Simulation summary

[r2SCAN] Bi2Si2O7 in C2/m: mean longitudinal polar phonon = 59 meV
[r2SCAN] orthorhombic Na₂PdS₂ (sodium palladium sulfide) in No. 36: mean longitudinal polar phonon = 27 meV
[r2SCAN] tetragonal AcOBr in No. 129: mean longitudinal polar phonon = 37 meV
[r2SCAN] cubic ZnBe₃Se₄ (zinc beryllium selenide) in No. 215: mean longitudinal polar phonon = 54 meV
[r²SCAN+rVV10 and r²SCAN] orthorhombic Ba₂MgAsP in No. 36: mean longitudinal polar phonon = 27 meV
[r2SCAN] spinel Si₃N₄: mean longitudinal polar phonon = 126 meV
[r²SCAN+rVV10 and r²SCAN] triclinic GaPSe₃S in No. 1: mean longitudinal polar phonon = 28 meV
[r²SCAN+rVV10 and r²SCAN] orthorhombic Rb₂SnAs₂ (rubidium tin arsenide) in No. 72: mean longitudinal polar phonon = 16 meV